First-principles data

| compound | space group | case | functional | remark | defect formation energy [eV] |
|---|---|---|---|---|---|
| cesium potassium silver antimonide (Cs₃KAg₂Sb₂) | Pm | neutral antimony-on-silver antisite (Sb_Ag), 32-atom cell, from the pure elements | DFT (LDA) | doubtful: it includes the strain energy of another functional's geometry | -0.07 |